compound & symmetry & case & method & remark & E$_{form}$ [eV] \\
\hline
Ru4Pt3 & I4/mmm & neutral Pt-on-Ru antisite (site 2 of 2), 35-atom cell, Ru-rich & r²SCAN+D3(BJ)-ATM & doubtful: it includes the strain energy of another functional's geometry & 0.01 \\